DFT results

Crystal; Space group; Case; Functional; Change of the cell's net moment with one Sb atom added [μB]
Co₁₀GaB₃; Fm-3m, cubic; interstitial antimony (Sbᵢ); DFT (r2SCAN); -1.57